{"compound": "Sc6SiAs2Se3", "space_group": "No. 12", "method": "DFT-LDA", "mean density of states in a window of roughly ±0.4 eV centred on EF [states/eV per atom]": 0.353}